| compound | space group | case | functional | result |
|---|---|---|---|---|
| AlAu2 | C2/m | - | r²SCAN | D_calc 13.62 g/cm^3; mean NN distance 2.562 angstrom; unit-cell edge length a 10.12 angstrom; b-axis length 3.432 angstrom; lattice parameter c 6.305 angstrom; angle between the a and c axes of the conventional cell 110.4 ° |
| D03 Fe3Ge | - | +2.4% uniaxial deformation along [111], cell otherwise fixed | PBEsol+DMFT | largest screened d-shell local moment in the paramagnetic phase 2.425 Bohr magnetons; maximum instantaneous local moment of a d shell 2.662 Bohr magnetons |
| CaGe2MgRh2 | P-3m1 | - | PET-OMat-S (machine-learned potential) | incompressibility 80 GPa |
| CuLu3O6 | P-1 | +3% strain applied along the [100] axis | HSE | softest optical mode frequency at q = 0 (negative if unstable) 77.13 cm^-1 |
| Mg4STe3 | Pmm2 | - | r²SCAN | static k value 7 |
| BaIr | P63/mmc | - | GGA-PBEsol | density of states N(E) averaged over approximately EF ± 0.2 eV 0.458 states/eV per atom; average Fermi velocity 6.657 10⁵ m/s; orientationally averaged unscreened plasma frequency 5.022 eV; basal-plane Drude plasma energy ħω_p 1.873 eV; Drude ħω_p (c-axis component) 8.285 eV; directionally averaged resistivity–mean free path product 17.95 10⁻¹⁶ Ω m² |
| FO2PbSc | P21/m | - | HSE | calculated minimum direct energy gap 4.175 eV; directionally averaged hole effective mass (harmonic mean) 1.789 mₑ; GH 24.54 GPa; polycrystalline Young's modulus (Hill) 60.41 GPa; νH 0.231; polycrystalline longitudinal sound velocity 3.349 km/s |
| LiSr2AgO4 | P4/mmm | - | M11-L | calculated minimum direct energy gap 1.307 eV |